DFT results

| compound | symmetry | case | functional | remark | hole effective mass (harmonic mean over directions) [mₑ] |
|---|---|---|---|---|---|
| CaPAsO6 | P312 | - | vdW-DF | doubtful | 5.601 |
| C5 Os1 Se5 | C2/c | - | DFT-LDA | - | 1.098 |
| Al2 Cd1 Ge1 O5 | P3m1 | - | TASK | doubtful | 1.860 |
| C12H10Cl2HgN2O4 | P-1 | -1.5% equibiaxial strain in (001) | DFT-LDA | doubtful | 2.864 |